- LiAlSn2O6 in R3, -1.2% biaxial strain in the (0001) plane: rigid-ion Morse (force field) strain energy Es 3.618 meV per atom, mean biaxial stress (tension positive) -4.623 GPa
- Ti3Mo3C2N4 in P3m1, No. 156: PET-MAD-S 1.6 (machine-learned potential) mean atomic volume 10.1 A^3/atom
- antiperovskite Mn3PdN: DFT (r2SCAN) (remark: not the ground state) magnetic moment 2.28 μ_B/atom
- alpha-LiFeO2-type LiInO2, (001) biaxial strain, ε = +3%: DFT-PBEsol strain energy Es 12.05 meV per atom, mean biaxial stress (tension positive) 5.830 GPa